First-principles data

(CH₃)₂NNH₂ adsorbed on a (110) molybdenum surface already carrying 2.3 acetylacetonate groups per square nanometer, 1.75 nm² cell, acac: acetylacetonate; rev-vdW-DF2 (remark: the layer has a lower arrangement that the search missed); net Bader charge on the adsorbate: 0.08 e; work function change on adsorption: -0.41 eV; highest harmonic wavenumber of the adsorbate: 3282 cm-1
HCOO adsorbed on Ir(211) precovered with 1.6 (MeCp) per nm², 1.82 nm² cell; rev-vdW-DF2; net Bader charge on the adsorbate: -0.57 e; work function change on adsorption: -0.11 eV; highest harmonic wavenumber of the adsorbate: 2957 cm-1
CCCO adsorbed on Rh(100); rev-vdW-DF2; net Bader charge on the adsorbate: -0.56 e; work function change on adsorption (one adsorbate per 1.16 nm²): 0.27 eV; highest harmonic wavenumber of the adsorbate: 1843 cm-1